{"compound": "a free-standing (100) film of 6 cation layers cut from antipolar orthorhombic (Pbca) Hf0.5Zr0.5O2", "system": "indexed on a 10.0 × 5.2 × 5.1 Å cell, Hf and Zr in alternate planes, with 2 NH3 taken up on each face per 27 Å² cell", "method": "HSE06 on r2SCAN+rVV10 geometries", "remark": "not checked against measurements; the lowest empty level may be a vacuum state; sensitive to the arrangement of H; the k-mesh can miss a band edge", "electron affinity referenced to the mean vacuum level of the two surfaces [eV]": 0.57, "computed E_gap (counting any surface states) [eV]": 4.7}
{"compound": "a free-standing (001) film of 6 cation layers cut from non-polar orthorhombic (Pbcn) ZrO2", "system": "indexed on a 5.0 × 5.6 × 5.2 Å cell, with 1 H2O taken up on each face per 28 Å² cell", "method": "one-shot HSE06 on r2SCAN+rVV10 orbitals and geometries", "remark": "not checked against measurements; the Pbcn crystal isn't quite a minimum; it may have no barrier to the lower form; sensitive to the arrangement of H; only metastable; the k-mesh can miss a band edge", "electron affinity referenced to the mean vacuum level of the two surfaces [eV]": 1.45}